Computed values

Task: estimate the vdW-DF-C09 result for Zr3Hf2SiCN3 in Imm2, no. 44 (remark: doubtful: it includes the strain energy of another functional's geometry).
Answer: Hf2Zr3C2N3–Hf2Zr3Si2N3 mixing energy (Immm endmembers as reference) 45.71 meV per atom